Calculated properties

compound & space group & functional & ρ [g/cm³] & signed distance to the hull of all other phases (positive above) [meV/atom] & crystal binding energy relative to isolated atoms [eV/atom] \\
\hline
MgZrSe3 & I41/amd & r2SCAN+rVV10 & 4.59 & 53 & 4.66 \\